Simulation summary

Crystal & Case & Theory & Remark & Et − Ev (+1/-1), a-In2O3 [eV] \\
\hline
indium on the hafnium site near the interface of a-HfO2 on a-In2O3 & 1.3 Å from interface 1 in a-HfO2, coordinated by 6 O & DFT (r2SCAN) & one site in one model; involves a charge at which the stack's own anions bond to each other; not converged with the cell's size; the same calculation in HSE06 missed its lab check & 0.71 \\